Simulation summary

## Ag-In-Bi compound Ag3In3Bi2 (Pm, monoclinic), at 4.5 GPa
LDA results
DOS near E_F (about ±0.2 eV): 0.373 states/eV per atom

## TiTaC2 (Pmmn), +4.5% shear strain between [001] and [100]
GGA-PBEsol results
DOS near E_F (about ±0.2 eV): 0.300 states/eV per atom
E_strain: 17.76 meV/atom
shear stress σ_s: 11.97 GPa

## BiAgSeTe (R3m)
PBE+D3(BJ) results
enthalpy of formation: -0.2 eV/atom

## BaSrHf2O6 (barium strontium hafnium oxide) (Fm-3m, cubic), -2.4% biaxial strain in the (001) plane
r²SCAN results
half-trace of the in-plane stress tensor (compression negative): -11.18 GPa

## HfMoN2 (hafnium molybdenum nitride) (P-3m1, trigonal), +1.6% biaxial strain in the (10-10) plane
r²SCAN results
E_strain: 11.33 meV/atom
half-trace of the in-plane stress tensor (compression negative): 10.15 GPa

## Pb2SnTiO6 (Pmm2)
GGA-PBE results
volume per atom: 15 Å³/atom

## GaAlNAs (Pmm2)
PET-OMat-S (machine-learned potential) results
enthalpy of formation: -0.4 eV/atom

## Nb2W2Mo (Cm)
r²SCAN results
a: 13.19 angstrom
b: 4.555 angstrom
c: 2.783 angstrom
calculated density: 13.02 g cm⁻³
mean nearest-neighbour distance: 2.755 angstrom
∠(a, c) of the conventional cell: 97.90 °

## TiSeTe (P-6m2, hexagonal)
PBE+D3(BJ) results
DOS near E_F (about ±0.2 eV): 0.635 states/eV per atom

## Hg6SSe5 (P3m1, trigonal)
vdW-DF-cx results
volume per atom: 30 Å³/atom

## ilmenite-type SnCaO3, +0.5% uniaxial strain along [0001]
GGA-PBEsol results
ε(0): 11
experimental value: unstrained SnCaO3 (Pnma): static permittivity = 14 (ceramic)

## GaIn3Se3S (P3m1, trigonal), +2.4% uniaxial strain along [11-20]
PBE+D3(BJ) results
remark: doubtful: the gap is so narrow that the bands may be inverted
electron effective mass: 0.07 m_e

## VSSe (P63mc, hexagonal), on the lattice of SnSSe
PBE+D3(BJ) results
DOS near E_F (about ±0.2 eV): 1.258 states/eV per atom
spin polarization near E_F: 86.72 %
highest spin magnetic moment among all atomic sites: 1.375 μB

## AgCd2FeO4 (silver cadmium iron oxide) (P2/m, monoclinic)
GGA-PBE results
enthalpy of formation: -0.9 eV/atom

## CsGaO2 (P4/mmm)
LDA results
DOS near E_F (about ±0.2 eV): 0.222 states/eV per atom
mean Fermi speed: 3.125 10⁵ m/s

## IrSbSe (Pca21, orthorhombic)
GGA-PBEsol results
volume per atom: 20 Å³/atom